According to rVV10, the Cd<sub>In</sub> defect in β-indium monoselenide (1 in 16) (remark: doubtful: the moment doesn't fit the electron count, so bands are partly filled on this k-mesh) has a net spin magnetic moment per cell of 0.550 Bohr magnetons and a maximum atom-resolved spin moment of 0.037 Bohr magnetons.